Formula, Case, Functional, Remark, Result
gaseous C2F5CN⁻, "doublet, much stretched, anion of: pentafluoropropionitrile", ωB97X-D3(BJ), -, highest Hirshfeld spin population on one F atom 0.28; lowest Hirshfeld spin population on one C atom 0.03; highest Hirshfeld spin population on one C atom 0.39; Hirshfeld spin population on the N atom 0.20
gaseous RuF3(OH)⁺, "doublet, cation of: trifluoro(hydroxo)ruthenium", ωB97X-D3(BJ), -, highest Hirshfeld spin population on one F atom 0.10; Hirshfeld spin population on the hydroxo ligand 0.02
gaseous MoF4(OH), name: tetrafluoro(hydroxo)molybdenum, ωB97X-D3(BJ), -, highest Hirshfeld spin population on one F atom 0.08; Hirshfeld spin population on the hydroxo ligand 0.05
gaseous CHF2CF2CH2F⁺, "doublet, cation of: 1,1,2,2,3-pentafluoropropane", ωB97X-D3(BJ), -, highest Hirshfeld spin population on one F atom 0.09; Hirshfeld spin population on the CH2 group 0.08; Hirshfeld spin population on the C atom that bears no H 0.24; Hirshfeld spin population on the CH group 0.31
gaseous MoF5(NH2)⁺, "doublet, cation of: amidopentafluoromolybdenum", ωB97X-D3(BJ), -, highest Hirshfeld spin population on one F atom 0.01; Hirshfeld spin population on the amido ligand 0.95
gaseous CF3COOH⁺, "doublet, cation of: trifluoroacetic acid", ωB97X-D3(BJ), -, highest Hirshfeld spin population on one F atom 0.08; lowest Hirshfeld spin population on one C atom 0.11; highest Hirshfeld spin population on one C atom 0.17; Hirshfeld spin population on the OH group 0.05; Hirshfeld spin population on the O atom that bears no H 0.46
gaseous WF5(OtBu)⁺, "doublet, cation of: (tert-butoxo)pentafluorotungsten", ωB97X-D3(BJ), the ion is at best metastable, highest Hirshfeld spin population on one F atom 0.01; Hirshfeld spin population on the tert-butoxo ligand 0.96
gaseous GaF3(NCMe)⁺, "doublet, cation of: (acetonitrile)trifluorogallium", ωB97X-D3(BJ), -, highest Hirshfeld spin population on one F atom 0.51; Hirshfeld spin population on the acetonitrile ligand 0.00
gaseous WF4Cl2⁻, "doublet, anion of: dichlorotetrafluorotungsten", ωB97X-D3(BJ), -, highest Hirshfeld spin population on one F atom 0.06; Hirshfeld spin population on each Cl atom 0.06
gaseous CF3CH=CF2⁺, "doublet, cation of: 1,1,3,3,3-pentafluoropropene", ωB97X-D3(BJ), -, highest Hirshfeld spin population on one F atom 0.07; lowest Hirshfeld spin population on one C atom that bears no H 0.03; highest Hirshfeld spin population on one C atom that bears no H 0.22; Hirshfeld spin population on the CH group 0.57
gaseous SnF4(py)⁻, "doublet, anion of: tetrafluoro(pyridine)tin", ωB97X-D3(BJ), -, highest Hirshfeld spin population on one F atom 0.12; Hirshfeld spin population on the pyridine ligand 0.07
gaseous TaF5(AsH3)⁻, "doublet, anion of: (arsine)pentafluorotantalum", ωB97X-D3(BJ), -, highest Hirshfeld spin population on one F atom 0.06; Hirshfeld spin population on the arsine ligand 0.14
gaseous CF3OCF3⁻, "doublet, in loosely held pieces, anion of: bis(trifluoromethyl) ether", ωB97X-D3(BJ), -, highest Hirshfeld spin population on one F atom 0.10; lowest Hirshfeld spin population on one C atom 0.01; highest Hirshfeld spin population on one C atom 0.65; Hirshfeld spin population on the O atom 0.07
gaseous SnF4(NMe3)⁻, "doublet, anion of: tetrafluoro(trimethylamine)tin", ωB97X-D3(BJ), -, highest Hirshfeld spin population on one F atom 0.12; Hirshfeld spin population on the trimethylamine ligand 0.1
gaseous C2F5I⁻, "doublet, anion of: pentafluoroiodoethane", ωB97X-D3(BJ), -, highest Hirshfeld spin population on one F atom 0.05; lowest Hirshfeld spin population on one C atom 0.04; highest Hirshfeld spin population on one C atom 0.47; Hirshfeld spin population on the I atom 0.36
gaseous WF5Cl⁻, "doublet, anion of: chloropentafluorotungsten", ωB97X-D3(BJ), -, highest Hirshfeld spin population on one F atom 0.05; Hirshfeld spin population on the Cl atom 0.05
gaseous WF3Cl3⁻, "doublet, anion of: trichlorotrifluorotungsten", ωB97X-D3(BJ), -, highest Hirshfeld spin population on one F atom 0.07; Hirshfeld spin population on each Cl atom 0.05